Simulation summary

film of cubic GaSb(110) on SiC(110) (F-43m); r2SCAN+rVV10; work of separation: 1.50 J/m²; shortest distance across: 2.07 Å; interface dipole: -0.312 eV
film of orthorhombic Ca$_{3}$SiO(110) on trigonal Pd$_{3}$P$_{2}$S$_{8}$(0001); r2SCAN+rVV10; work of separation: 2.00 J/m²; shortest distance across: 2.17 Å; interface dipole: -2.21 eV
film of cubic Nb$_{3}$Pt(110) on orthorhombic MgSiN$_{2}$(010), coincidence cell 2; r2SCAN+rVV10 (remark: this method failed a lab check: work of separation); work of separation: 2.71 J/m²
film of tetragonal SrWO$_{4}$(001) on TiO$_{2}$(112) (I4$_{1}$/amd); r2SCAN+rVV10; work of separation: 1.31 J/m²; shortest distance across: 2.19 Å; interface dipole: -1.26 eV
Fm-3m Al(111) on P63/mmc Lu(0001); r2SCAN+rVV10; work of separation: 2.75 J/m²; shortest distance across: 2.81 Å; contact potential: 0.489 eV
film of orthorhombic Sb$_{2}$S$_{3}$(100) on cubic LaAlO$_{3}$(110); r2SCAN+rVV10; work of separation: 0.664 J/m²; shortest distance across: 2.30 Å; interface dipole: 0.149 eV
film of trigonal SnS$_{2}$(0001) on hexagonal MoTe$_{2}$(0001); r2SCAN+rVV10; work of separation: 0.303 J/m²; shortest distance across: 3.86 Å; interface dipole: 0.271 eV
film of tetragonal MgF$_{2}$(100) on tetragonal BaTiO$_{3}$(100); r2SCAN+rVV10; work of separation: 0.639 J/m²; shortest distance across: 1.96 Å; interface dipole: 0.639 eV